Formula & Space group & Method & λ_dip (reflectance) [nm] & R at the reflectance dip [%] \\
\hline
ordered Zr₀.₅Ti₀.₅Cu₂ & P4/mmm, No. 123 & r2SCAN & 400 & 43 \\
alpha-titanium aluminium carbide 312 & - & r2SCAN & 540 & 45 \\
Al₃AgLa₃Ge₂ & P6̄2m, No. 189 & r2SCAN & 610 & 55 \\
Y2Cu & Pnma & r2SCAN & 410 & 40 \\
YGeSe & I4/mmm & r2SCAN & 420 & 31 \\
Ge₃Te₄ & R3̄m, No. 166 & r2SCAN+rVV10 & 480 & 54 \\
Zn₂TaMg & P4/mmm, No. 123 & r2SCAN & 580 & 49 \\
Y5Rh6In & Immm & r2SCAN & 450 & 34 \\
AlZrRu₂ & Fm3̄m, No. 225 & r2SCAN & 450 & 37 \\
ScCu2Zn9 & I41/amd & r2SCAN & 510 & 57 \\
FeY₂Si & Amm2, No. 38 & r2SCAN & 670 & 46 \\
Ru₄TaZr₃ & R3̄m, No. 166 & r2SCAN & 580 & 50 \\
Hf₅CaN₆ & C2/m, No. 12 & r2SCAN & 410 & 5 \\
MoWVTi & F4̄3m, No. 216 & r2SCAN & 410 & 52 \\
WMoRh2 & Pmm2 & r2SCAN & 650 & 56 \\
MgNbCo2 & P4/mmm & r2SCAN & 520 & 49 \\
Ga₂RuY₆ & P6̄2m, No. 189 & r2SCAN & 560 & 43 \\
ordered Hf₁.₅Zr₀.₅Cu & P4mm, No. 99 & r2SCAN & 610 & 52 \\
Sr2Ni3GaGe4 & P-4m2 & r2SCAN & 420 & 35 \\
ZnIr₅Sc₆ & Immm, No. 71 & r2SCAN & 440 & 32 \\
ordered SrIn₀.₈Al₀.₂ & P4/mmm, No. 123 & r2SCAN & 570 & 53 \\
Hf2NbGe & P4/mmm & r2SCAN & 540 & 49 \\
In₂Mg₅Sc & Amm2, No. 38 & r2SCAN & 510 & 61 \\
PdRh₂Zr & P4/mmm, No. 123 & r2SCAN & 630 & 46 \\
AgTi₂C & R3̄m, No. 166 & r2SCAN & 430 & 32 \\
SrGa2Sn & Pnma & r2SCAN & 460 & 57 \\
La2IrGa3 & Fmmm & r2SCAN & 550 & 40 \\
HfZrIrPd & F-43m & r2SCAN & 440 & 26 \\
Al₂Zn₃Ag₄ & P1̄, No. 2 & r2SCAN & 560 & 66 \\
IrFe₈ & I4/mmm, No. 139 & r2SCAN & 400 & 49 \\
Au₂RuMg₈ & Immm, No. 71 & r2SCAN & 600 & 59 \\
Au₃Zr₄ & I4/mmm, No. 139 & r2SCAN & 570 & 52 \\